{"formula": "(310) Y12Ni6Pb surface", "sg": "Im-3", "xc": "DFT (r2SCAN)", "E_surf [J m⁻²]": 1.21}
{"formula": "(10-14) VFe6Ge surface", "sg": "R-3m", "xc": "DFT (r2SCAN)", "E_surf [J m⁻²]": 2.16}